First-principles data

We ran LDA on an anatase TiO2 supercell of 16 formula units containing 4 Ta substituted for Ti and 1 Ti vacancy (lowest arrangement found, stress-free, space group C2, the ideal anatase cell's axes a ≤ b) (remark: not checked against measurements; functionals disagree on whether it's polar; the cell is polar, so this may be a frozen ferroelectric's response; includes local shifts around the defects) and found that its polarization estimated from nominal ionic charges is 2.1 μC/cm².
When Cu at the Σ13 symmetric tilt grain boundary of bcc Mo with boundary plane (510) and tilt axis [001] (most stable interstitial site, one solute atom per 0.76 nm²) is calculated with r²SCAN (remark: this method missed its lab check), the energy change on moving the solute from a substitutional site in bulk Mo to the segregation site is -1.02 eV.